At the r2SCAN level, AlMoN2 (space group P-3m1, No. 164) shows a cell volume per atom of 9.2 Å³/atom.